formula, case, functional, remark, result
am-InGaZnO4, "O atom (bonded to 1 In, 1 Ga and 2 Zn; to 2 In and 2 Zn without the defect; 1.90 Å from the defect) at an O vacancy (charge 0; the missing O was bonded to 2 In, 1 Ga and 1 Zn; nearest metals In at 1.9 Å, Zn at 2.0 Å, Ga at 2.0 Å, In at 2.1 Å and Zn at 3.3 Å)", DFT-r2SCAN, not checked against measurements; a learned potential made the glass; with the core hole its sign may differ, "initial-state ΔBE(O 1s) vs. the O mean in the defect-free film 0.13 eV; O 1s binding energy shift in the initial-state approximation, relative to the same atom without the defect 0.20 eV"
amorphous SiO2 with 1.4 free OH per nm², "ligand transfer O* + SOCl2 → O-SOCl* + Cl*, which hands Cl to a top Si atom (originally bonded to 4 O), 1.45 nm² cell", HSE06-D3(BJ)//r2SCAN+rVV10, "not checked against measurements; one patch of a glass that a learned potential made; the barrier may be largely the molecule's release from another site; the site is in a strained three-membered ring; the surface is metastable, as it has a lower form", "reaction barrier with respect to the adsorbed reactant 1.77 eV; apparent activation barrier relative to the separated reactants 0.96 eV; Ea,rev 2.44 eV; largest cumulative energy rise between any state and a later one on the reaction pathway 1.77 eV"
"hydroxylated monoclinic HfO2(-111), with 2.3 terminal OH, 2.3 bridging OH and 2.3 H2O per nm²", "reaction O-H* + SiMe3(NMe2) → O-SiMe3* + HNMe2 (first ligand exchange), 1.31 nm² cell", RPBE//r2SCAN+rVV10, r2SCAN+rVV10 missed its lab check on barriers; a higher saddle may lie on the way; a lower path may exist; the by-product is still bonded, reverse barrier from the adsorbed products -0.20 eV